We ran transition-state theory on optB88-vdW//r2SCAN+rVV10 (no better than guessing on published processes) on the initial uptake of tricarbonyl(trimethylenemethane)ruthenium after the inhibitor (dimethylamino)trimethylsilane (100 Pa; a layer with a one-molecule gap in each cell wherever it stays) on bare Ru(0001) versus amorphous Si3N4 with 4.3 F and 4.3 NH per nm² (precursor supplied at 10 Pa) (remark: r2SCAN+rVV10 missed its lab check on sticking probabilities; first steps on ideal surfaces, not a film's selectivity; one patch of a glass that a learned potential made; the limits are for a further step that takes 1 s or no time; the slab has a lower form; this approach missed its lab check on selectivity; uptake on Ru(0001) may be too high; uptake on fluorinated Si3N4 may be too low) and found that its lower limit of log10 of the uptake rate on Ru(0001) over that on fluorinated Si3N4 (250 °C) is 10.9, its lower limit of log10 of the uptake rate on Ru(0001) over that on fluorinated Si3N4 (350 °C) is 9.9, its upper limit of log10 of the uptake rate on Ru(0001) over that on fluorinated Si3N4 (250 °C) is 13.4 and its upper limit of log10 of the uptake rate on Ru(0001) over that on fluorinated Si3N4 (350 °C) is 12.7.